DFT results

With PBE0-D3(BJ)//ωB97X-D3(BJ), we obtain for the gas-phase dissociative electron attachment e⁻ + Co(CO)3(NO) → Co(CO)2(NO)⁻ + CO (remark: not checked against measurements) a thermochemical threshold Eth(0 K) of -0.31 eV.
With r²SCAN-D4//ωB97X-D3(BJ), we obtain for the gas-phase DEA reaction CBr3I + e⁻ → CBr2I⁻ + Br (remark: not checked against measurements) a thermochemical threshold Eth(0 K) of -0.26 eV.
Calculations on the gas-phase electron-impact dissociative ionization e + RuO2Br → RuO2⁺ + Br + 2e with B2GP-PLYP-D3(BJ)//ωB97X-D3(BJ) (remark: not checked against measurements) yield a thermochemical threshold Eth(0 K) of 13.07 eV.
With B2GP-PLYP-D3(BJ)//ωB97X-D3(BJ), we obtain for the gas-phase dissociative ionization e⁻ + H3PO4 → PO(OH)2 + OH⁺ + 2 e⁻ (parent molecule: phosphoric acid) (remark: not checked against measurements) a thermochemical threshold Eth(0 K) of 18.01 eV.
Calculations on the gas-phase dissociative ionization e⁻ + InMe2(OAc) → InMe2⁺ + OAc + 2 e⁻ with PBE0-D3(BJ)//ωB97X-D3(BJ) (remark: not checked against measurements) yield a thermochemical threshold Eth(0 K) of 10.15 eV.
With ωB97M-V//ωB97X-D3(BJ), we obtain for the gas-phase dissociative electron attachment e⁻ + TiCp(NMe2) → TiCp⁻ + NMe2 (remark: not checked against measurements; a ground state's spin is unsure) a thermochemical threshold Eth(0 K) of 3.13 eV.
With ωB97M-V//ωB97X-D3(BJ), we obtain for electron-attachment-induced CO loss from gas-phase Mo(CO)(NH3) giving Mo(NH3)⁻ (remark: not checked against measurements) a thermochemical threshold Eth(0 K) of 0.87 eV.
With PBE0-D3(BJ)//ωB97X-D3(BJ), we obtain for the gas-phase dissociative electron attachment e⁻ + IrOF → IrF⁻ + O (remark: not checked against measurements) a thermochemical threshold Eth(0 K) of 3.90 eV.